r2SCAN+rVV10 predicts that a gain peak (mostly the Si-O stretch of O bonded to Hf and Si) in the infrared difference spectrum (after less before, reacting groups only, field normal to the surface, 20 cm-1 line width) of the step O-H* + (O)2Hf(NEtMe)2* → (O)3Hf(NEtMe)* + HNEtMe (earlier: Hf(NEtMe)4 binds at O-H and loses NEtMe as HNEtMe, then the grafted group loses NEtMe as HNEtMe to another O-H) on amorphous SiO2 with 4.1 OH per nm² (1.5 nm² cell) (remark: not checked against measurements; one small patch, and a learned potential made the glass; the product may have lower forms) has an infrared intensity gained (per cell, as that of one line of the same height) of 270 km/mol.